First-principles data

According to r²SCAN, a (100)-oriented SrPt2CuGa surface (I-4m2) (film 4.2 angstroms in thickness) has a work function Φ of 3.84 eV.
According to GGA-PBEsol, a neutral Y-on-Sc antisite defect in Mg2Y3Sc (P4/mmm) (54-atom supercell) has a density of electronic states g(E) within roughly 0.4 eV on either side of the Fermi level of 1.299 states/eV per atom.
At the r²SCAN level, the (100) surface of WMoC2 (Imm2) (5.8 Å film) shows a work function Φ of 4.51 eV.
At the GGA-PBEsol level, the (10-10) surface of ZrOsAs (P-62m) (5.7 Å film) shows a density of electronic states g(E) within roughly 0.2 eV on either side of the Fermi level of 0.699 states/eV per atom.
At the mBEEF level, Ir3Si (I4/mcm) shows a density of electronic states g(E) within roughly 0.4 eV on either side of the Fermi level of 0.572 states/eV per atom.
At the HSE03 level, a neutral missing Al atom (12-fold site) in Mo3Co2PtAl2 (Pm) (32-atom supercell) shows a density of electronic states g(E) within roughly 0.4 eV on either side of the Fermi level of 0.442 states/eV per atom, a spin polarization P close to the Fermi level of 2.30 %, a cell spin magnetic moment of 16.47 μ_B and a max. atomic spin moment ms of 2.144 μ_B.
According to GGA-PBEsol, Hf on the La site in LaAl3O6 (C2/c) (1 out of 4) (remark: doubtful: the moment doesn't fit the electron count, so bands are partly filled on this k-mesh) has a cell spin magnetic moment of 0.889 μ_B and a max. atomic spin moment ms of 0.254 μ_B.
At the GGA-PBEsol level, Fe3RuCo2Ni2 (Fmm2) shows a D_calc of 9.567 g cm⁻³, a ⟨dNN⟩ of 2.463 Å, an a of 4.980 Å, a cell length b of 7.053 Å, a lattice parameter c of 9.960 Å and a Ru–neighbour distance averaged over the 12 closest atoms of 2.495 Å.
At the r²SCAN+D3(BJ) level, N on the S site (site 5 of 6) in HfZrPtS6 (P3m1) (1 out of 24) shows a cell spin magnetic moment of 1 μ_B and a max. atomic spin moment ms of 0.751 μ_B.
At the r²SCAN level, a neutral missing Pd atom in Y3PdZn2 (P4/mmm) (24-atom supercell, referenced to the pure elements) shows a formation energy of 2.39 eV.
At the GFN1-xTB (tight binding) level, Cl on the Se site (site 1 of 5) in ordered W0.75Mo0.25S0.75Se1.25 (P3m1) (1 out of 15) (remark: doubtful: it relaxed to a cell whose proportions differ from the given one's by over 8%) shows a theoretical largest spacing between adjacent energy levels near the Fermi level of 0.544 eV and a theoretical energy of the lowest unoccupied state relative to the highest occupied state of 0.000 eV.
According to HSE06, a neutral Ca-on-Mg antisite in CaMgIn (P31m) (27-atom cell, from the pure elements) (remark: doubtful: it includes the strain energy of another functional's geometry) has a formation energy of 0.23 eV.